Calculated properties

[r2SCAN+rVV10//rev-vdW-DF2] O3 adsorbed on Ru(0001) precovered with 5.9 Cl per nm², 1.02 nm² cell (remark: the same calculation in rev-vdW-DF2 missed its lab check on clean surfaces; an adsorbed state may be short-lived; it may split as it lands): adsorption energy E_ads (negative = bound) = -3.09 eV
[r2SCAN+rVV10] Ti(NMe2)4 adsorbed on fluorinated rutile TiO2(110), with 5.2 terminal F and 5.2 bridging F per nm², coverage 0.87 per nm², intact (remark: not checked against measurements; the gap nearly closes, so it's sensitive to the cell and method; depends on the slab's thickness; the surface is metastable, as it has a lower form; at best metastable, as a reacted form is lower in r2SCAN+rVV10): adsorption energy (negative if bound) = -1.75 eV
[r2SCAN+rVV10//rev-vdW-DF2] MoCl4 adsorbed on Mo(321) with a precoverage of 12.6 NH nm⁻², cell cross-section 1.11 nm^2 (remark: the same calculation in rev-vdW-DF2 missed its lab check on clean surfaces; it may split as it lands): adsorption energy E_ads (negative = bound) = -5.06 eV
[ωB97M-V//r2SCAN+rVV10] MgCp2 adsorbed on Si(111), with one Cl on each top Si atom, molecularly adsorbed at 0.87 per nm² (remark: not checked against measurements): adsorption energy (negative if bound) = -0.47 eV
[RPBE-D3//r2SCAN+rVV10] O2 on β-Si3N4(0001) (6.0 Cl/nm², 6.0 NH/nm²), molecularly adsorbed at 0.67 per nm² (remark: not checked against measurements): adsorption energy (negative if bound) = -0.08 eV
[RPBE-D3//r2SCAN+rVV10] Hf(NEtMe)4 adsorbed on bare wurtzite ZnO(10-10), molecularly adsorbed at 0.54 per nm² (remark: not checked against measurements): adsorption energy (negative if bound) = -3.77 eV
[rev-vdW-DF2] NH3 adsorbed on Ir(211) precovered with 1.6 hfac per nm², 1.82 nm² cell, hfac: hexafluoroacetylacetonate (remark: this method missed its lab check on clean surfaces): adsorption energy E_ads (negative = bound) = -1.81 eV
[RPBE//rev-vdW-DF2] SiH3CH3 on Si-terminated tetragonal WSi2(112) with 9.6 CO nm⁻² preadsorbed, cell cross-section 1.24 nm^2 (remark: the same calculation in rev-vdW-DF2 missed its lab check on clean surfaces; the surface itself rearranges; the layer rearranges into a lower form than its reference; the layer has a lower arrangement that the search missed; the search may have missed a lower arrangement of the layer; may include a further rebuilding of the surface; the layer is metastable): adsorption energy E_ads (negative = bound) = 0.55 eV, E_ads − E_ads(clean surface), positive if weaker = 0.40 eV
[RPBE-D3//r2SCAN+rVV10] acetylacetone (enol) adsorbed on GaN(0001), with three Cl for every four top Ga atoms, molecularly adsorbed at 0.95 per nm² (remark: not checked against measurements; the slab has an unscreened polarization field): adsorption energy (negative if bound) = -0.44 eV
[rev-vdW-DF2] adsorbed SiH2I2 on a NiSi(111) surface terminated by nickel and silicon and already carrying 1.9 acetylacetonate ligands per square nanometer, 1.54 nm² cell, acac: acetylacetonate (remark: this method missed its lab check on clean surfaces): adsorption energy E_ads (negative = bound) = -0.64 eV
[rev-vdW-DF2] I* on Rh(111) with 3.0 pre-adsorbed CH2CHCH2* per nm², cell cross-section 1.01 nm^2 (remark: this method missed its lab check on clean surfaces): adsorption energy E_ads (negative = bound) = -3.29 eV, E_ads − E_ads(clean surface), positive if weaker = 0.10 eV
[rev-vdW-DF2] Cu(Me-amd) adsorbed on Al-terminated θ-CuAl2(001) precovered with 21.9 Cu per nm², 1.46 nm² cell, Me-amd: N,N'-dimethylacetamidinate (remark: this method missed its lab check on clean surfaces; the surface itself rearranges; the layer rearranges into a lower form than its reference; an adsorbed state may be short-lived; the layer has a lower arrangement that the search missed; the layer is metastable): adsorption energy E_ads (negative = bound) = -4.51 eV
[r2SCAN+rVV10//rev-vdW-DF2] Al(CH2CHCH2)(C2H5)2 on Al-terminated NiAl(100) (remark: the same calculation in rev-vdW-DF2 missed its lab check; some starts fell apart, so it may be short-lived): adsorption energy E_ads (negative = bound) = -2.91 eV, E_f [reference phases: Al(s), CH4(g), H2(g)] = 3.87 eV
[rev-vdW-DF2] SiCl3OCH3 on Si-terminated ZrSi2(021) (cell axes c < a < b) (remark: this method missed its lab check; an adsorbed state has a lower form, perhaps behind a barrier): adsorption energy E_ads (negative = bound) = -0.45 eV, ΔEf (references: CH4(g), H2O(g), SiH4(g), HCl(g), H2(g)) = -2.65 eV
[HSE06-D3//r2SCAN+rVV10] Ge(100)-(2×1) with one OH and one H on each dimer (OH all on the same side of the row) and adsorbed SiHCl3, molecularly adsorbed at 0.78 per nm² (remark: not checked against measurements; at best metastable, as a reacted form is lower in r2SCAN+rVV10): adsorption energy (negative if bound) = -0.59 eV